According to r2SCAN meta-GGA, ZrTi2Ni2Pd2As4 (Pm) has an average Bader charge of Zr of 1.64 e, an average Bader charge of Ti of 1.46 e, an average Bader charge of Ni of -0.19 e, an average Bader charge of Pd of -0.46 e and an average Bader charge of As of -0.82 e.
According to r2SCAN meta-GGA, Al$_4$V$_2$Ta (I4/mmm) has an average Bader charge of Ta of 0.22 e, an average Bader charge of V of 0.31 e and an average Bader charge of Al of -0.21 e.
At the r2SCAN meta-GGA level, TiLa$_6$Ge$_2$S$_{14}$ (P3) shows an average Bader charge of La of 1.94 e, an average Bader charge of Ti of 1.49 e, an average Bader charge of Ge of 1.44 e and an average Bader charge of S of -1.14 e.
According to r2SCAN meta-GGA, IrRhSrSi$_2$ (I$\bar{4}$m2) has an average Bader charge of Sr of 1.39 e, an average Bader charge of Rh of -0.88 e, an average Bader charge of Ir of -1.62 e and an average Bader charge of Si of 0.56 e.
According to r2SCAN meta-GGA, Al$_2$Mg$_4$La (Cmmm) has an average Bader charge of La of 1.34 e, an average Bader charge of Mg of 0.83 e and an average Bader charge of Al of -2.34 e.
According to r2SCAN+rVV10, SrBiSe3 (C2/m) has an average Bader charge of Sr of 1.55 e, an average Bader charge of Bi of 1.12 e and an average Bader charge of Se of -0.89 e.
According to r2SCAN+rVV10, BiRbGeSe$_3$ (P2$_1$/m) has an average Bader charge of Rb of 0.81 e, an average Bader charge of Bi of 1.19 e, an average Bader charge of Ge of 0.57 e and an average Bader charge of Se of -0.85 e.
At the r2SCAN+rVV10 level, Sr4RhCl3 (P2/c) shows an average Bader charge of Sr of 1.34 e, an average Bader charge of Rh of -2.57 e and an average Bader charge of Cl of -0.93 e.